First-principles data

Within optB88-vdW, HfNb2N3 [I4/mmm] is found to have a formation energy of -1.41 eV/atom.

Within LAK, InBPSb [P3m1] is found to have a formation energy of 0.03 eV/atom.